Simulation summary

Crystal & Symmetry & Case & Theory & Remark & Result \\
\hline
tetragonal FeCoPd$_{6}$ & P4/mmm & -2.25% biaxial strain parallel to (001) & hybrid DFT (HSE06) & - & theoretical band gap E$_{g}$ 0.0 eV \\
tetragonal ordered Mg$_{0.8}$Zn$_{0.2}$Se$_{0.2}$Te$_{0.8}$ & I$\bar{4}$m2 & - & DFT (PBEsol) & - & C$_{13}$ 35.14 GPa; C$_{33}$ 52.08 GPa; C$_{44}$ 18.30 GPa; ν (Hill average) 0.348; isotropic aggregate V$_{P}$ 3.822 km/s; v$_{t}$ (polycrystal) 1.845 km/s \\
rhombohedral F & R$\bar{3}$m & at p = 6 GPa & vdW-DF2 & - & electron band mass 1.05 m_0 \\
VRe & Imma & - & hybrid DFT (HSE06) & - & density of states within about 0.2 eV of the Fermi energy 0.361 states/eV per atom; average electron speed at the Fermi level 6.920 10⁵ m/s; G$_{VRH}$ 167.3 GPa; modulus of elasticity (Hill average) 426.9 GPa; ν (Hill average) 0.276; isotropic aggregate V$_{P}$ 6.123 km/s \\
hexagonal Y$_{6}$FeBi$_{2}$ & P$\bar{6}$2m & - & DFT (r2SCAN) & - & density of states within about 0.2 eV of the Fermi energy 0.871 states/eV per atom; maximum site-projected spin moment 2.710 μB \\
trigonal HgPbS & P3m1 & - & r²SCAN+rVV10 & - & density 8.712 g cm⁻³; mean nearest-neighbor separation 2.894 angstrom; lattice constant a 4.179 angstrom; avg. NN distance at the Pb site (3 neighbors) 2.790 angstrom \\
rhombohedral Ca$_{2}$OsBiO$_{6}$ & R$\bar{3}$ & -3% biaxial strain parallel to (0001) & mBJ & - & maximum site-projected spin moment 2.395 μB; median energy of optical transitions 6.229 eV \\
orthorhombic ordered Cd$_{0.25}$Zn$_{0.75}$Se$_{0.75}$Te$_{0.25}$ & Ima2 & - & GAM & - & direction-averaged hole mass m$_{h}$ (harmonic mean) 0.207 m_0; configurational energy (R3m ordering taken as zero) 2.799 meV per atom \\
CaBe2Ge2-type LaPt$_{2}$Ge$_{2}$ & - & - & DFT (PBEsol) & - & E$_{f}$ -1.0 eV atom⁻¹ \\
Ga₂SSeTe & Cm, #8 & - & vdW-DF2 & - & bulk modulus 25 GPa \\
orthorhombic Au$_{3}$BiO$_{6}$ & Cmmm & - & DFT (PBEsol) & - & density of states within about 0.2 eV of the Fermi energy 0.520 states/eV per atom \\
triclinic C$_{5}$H$_{4}$P$_{2}$O$_{3}$Se$_{2}$ & P$\bar{1}$ & - & optB88-vdW & doubtful & electron band mass 2.77 m_0 \\